Compound; Symmetry; Theory; Remark; Energy of mixing ΔE_mix (reference states: CdCN2 and SrCN2, both in space group R-3m) [meV per atom]
SrCd3C4N8; R-3m; WC; doubtful: it includes the strain energy of another functional's geometry; 11.79